Computed values

When the reaction CH2C(O)CHC(CH2)O* → CH2C(O)CHC(CH)O* + H* on Ru(0001) precovered with 3.9 CO per nm² (1.02 nm² cell) is calculated with harmonic transition-state theory on RPBE//rev-vdW-DF2, the log10 of the rate constant of the forward reaction in s⁻¹ at 200 °C is 4.9, the log10 of the rate constant of the forward reaction in s⁻¹ at 300 °C is 6.4, the log10 of the rate constant of the forward reaction in s⁻¹ at 400 °C is 7.5 and the log10 of the reverse rate constant in s⁻¹ at 300 °C, per site at unit coverages is 6.7. When the reaction MoOI4* → MoOI3* + I* on Si-terminated hexagonal MoSi2(10-11) is calculated with harmonic transition-state theory on rev-vdW-DF2 (remark: this method missed its lab check on barriers; the saddle has no imaginary mode on a rigid slab; the saddle is mainly another motion than the bond's breaking; further bonds break past the saddle), the log10 of the rate constant of the forward reaction in s⁻¹ at 200 °C is 10.5, the log10 of the rate constant of the forward reaction in s⁻¹ at 300 °C is 10.9, the log10 of the rate constant of the forward reaction in s⁻¹ at 400 °C is 11.1 and the log10 of the reactive uptake coefficient per gas-surface collision at T = 300 °C is 0.0. We ran harmonic transition-state theory on RPBE//rev-vdW-DF2 on the elementary step CH3CHCH* + * → CH2CHCH* + H* on Cu(111) and found that its log10 of the rate constant of the forward reaction in s⁻¹ at 200 °C is -1.1, its log10 of the rate constant of the forward reaction in s⁻¹ at 300 °C is 1.2, its log10 of the rate constant of the forward reaction in s⁻¹ at 400 °C is 2.9 and its log10 of the reverse rate constant in s⁻¹ at 300 °C, per site at unit coverages is 7.8. We ran harmonic transition-state theory on rev-vdW-DF2 on CH3CH* → CH3C* + H* on the Al-terminated θ-CuAl2(001) surface (remark: this method missed its lab check on barriers; the surface itself rearranges) and found that its log10 of the rate constant of the forward reaction in s⁻¹ at 200 °C is 0.9, its log10 of the rate constant of the forward reaction in s⁻¹ at 300 °C is 3.1, its log10 of the rate constant of the forward reaction in s⁻¹ at 400 °C is 4.7 and its log10 of the reverse rate constant in s⁻¹ at 300 °C, per site at unit coverages is 5.3.